Calculated properties

Compound  Symmetry  Case  Method  Remark  Result
RuWC2  P3m1  -  PBEsol  doubtful  density of states at the Fermi level 0.347 states/eV per atom
manganese iron bromide MnFeBr4  -  ultrathin sheet, in-plane uniaxial ε = +1%, ⊥ shortest lattice translation  PBE  -  density of states at the Fermi level 0.771 states/eV per atom; spin polarization around the Fermi energy -100 %; largest atomic spin magnetic moment 4.426 Bohr magnetons
Fe-Cu-In compound Fe3Cu4In  #47  lattice fixed to that of Fe3Rh4In  r2SCAN  -  density of states at the Fermi level 0.592 states/eV per atom; spin polarization around the Fermi energy -52.59 %; largest atomic spin magnetic moment 3.183 Bohr magnetons
Cs2HgBiF6  Fm-3m  -  PBE  -  density of states at the Fermi level 0.355 states/eV per atom
TlAuNSb  #160  at 3 GPa  PBE  -  density of states at the Fermi level 0.651 states/eV per atom; mean Fermi velocity ⟨vF⟩ 6.972 10⁵ m/s
molybdenum rhenium telluride MoReTe4  #187  at 3 GPa  rVV10  doubtful: the k-mesh, or the interpolation on it, may be too coarse  density of states at the Fermi level 0.642 states/eV per atom; spin polarization around the Fermi energy 29.93 %
Pd3Zn3Al2  Pmm2  at 12 GPa  PBE  -  density of states at the Fermi level 0.276 states/eV per atom
molybdenum nitride MoN  #194  +2% (0001) biaxial strain, out-of-plane dimension fixed  rSCAN  -  density of states at the Fermi level 0.375 states/eV per atom